First-principles data

hybrid DFT (HSE06) gives Ga2Al3P3As2 (Imm2) a calculated smallest direct gap of 2.253 eV.
hybrid DFT (HSE06) gives CoCuGa2 (I-4m2) a formation energy of 0.0 eV/atom.
SevenNet-0 (machine-learned potential) predicts that HfSi3C4 (P-4m2) has a formation energy of -0.2 eV/atom.
DFT (r2SCAN) gives MoSi5C6 (P3m1) a lattice constant a of 3.090 Å, a lattice constant c of 15.61 Å, a density of 3.968 g/cm³ and a mean distance to the nearest neighbour of 1.897 Å.
HISS gives Hf2ZrTi3N6 (C2/m) a volume of 10 Å³/atom.
TASK gives PbBiF5 (C2/c) (remark: doubtful) a hole mass (harmonic mean over directions) of 0.655 m_e.
PET-MAD-S 1.6 (machine-learned potential) predicts that NaCuF2 (P63/mmc) has a volume of 12 Å³/atom.
TPSS predicts that ZnTiTa (P4/nmm) has a density of states within about 0.2 eV of the Fermi level of 0.754 states/eV per atom.
DFT (LDA) predicts that CdSbP (C2) (+1.5% uniaxial strain along [100], other dimensions held) has an energy relative to the unstrained cell of 1.386 meV/atom and a uniaxial stress, positive in tension of 1.150 GPa.
hybrid DFT (HSE06) gives Ca2ZnSn (P4/mmm) a formation energy of -0.5 eV/atom.
hybrid DFT (HSE06) predicts that MgIr3 (Imm2) has a volume of 14 Å³/atom.
DFT (r2SCAN) gives MgZn5Se6 (P3m1) (remark: without LO-TO splitting) a highest zone-center phonon of 329 cm-1.
DFT (r2SCAN) gives SrV2O6 (C2/m) (at 2 GPa) a static dielectric constant of 23.
DFT (PBEsol) gives ScGaAl2N4 (P4mm) a bulk modulus of 230 GPa.
hybrid DFT (HSE06) predicts that L12 CrPt3 (Pm-3m) (-1.5% biaxial strain in the (001) plane) (remark: without LO-TO splitting) has a highest zone-center phonon of 218 cm-1.
r²SCAN+SOC predicts that KTlPdClBr3 (Pm) has an energy of mixing from Tl2PdClBr3 and K2PdClBr3 in the Amm2 structure of 0.989 meV/atom.